Co3 Mo1 W1 in Cc, #9 | PET-OMat-S (machine-learned potential) | formation energy: 0.09 eV/atom
C4 Ta1 Ti2 V3 in P-3m1, #164 | r²SCAN+rVV10 | density of states within about 0.2 eV of the Fermi level: 0.451 states/eV per atom | spin polarisation near the Fermi level: 19.63 % | largest spin moment on one atom: 0.842 μB
Cl1 Er1 La2 O4 in P4/mmm, #123 | r2SCAN (remark: not the ground state) | largest spin moment on one atom: 2.880 μB
Ir3CuAl6 in P3m1 | MACE-MPA-0 (machine-learned potential) | lowest optical phonon at the zone centre (negative if imaginary): 65.85 cm⁻¹
Cd2 Cu1 V1 in P4/mmm, #123 | PBEsol | reflectance at 589 nm: 60.78 % | refractive index at 589 nm: 3.650 | extinction coefficient at 589 nm: 3.950 | refractive index at 193 nm: 0.907 | extinction coefficient at 193 nm: 1.991
Ga3AlBAs5 in R3m | r2SCAN (remark: doubtful: the gap is so narrow that the bands may be inverted) | electron effective mass: 0.09 m_e
Cu3TaS3Te in R3m | r2SCAN | formation energy: -0.64 eV/atom
AuSn2Te3 in Immm | LAK (remark: doubtful: it includes the strain energy of another functional's geometry) | formation energy: -0.03 eV/atom
BaSr3Ca4Bi4S2 in Amm2 | HSE06 | theoretical smallest direct gap: 1.246 eV
Al1 Co1 In1 Rh1 in F-43m, #216 | PBEsol | density: 9.016 g/cm³ | mean distance to the nearest neighbour: 2.629 Å | lattice constant a: 6.070 Å | mean distance from the In site to its 8 nearest neighbours: 2.629 Å
C2H7N3O2 in P-1 | r²SCAN+D3(BJ) | electron effective mass: 3.21 m_e
Br5 Cl1 Cs2 Hf1 in I4mm, #107, on the lattice of Cs2TiClBr5 | vdW-DF-cx | theoretical smallest direct gap: 2.988 eV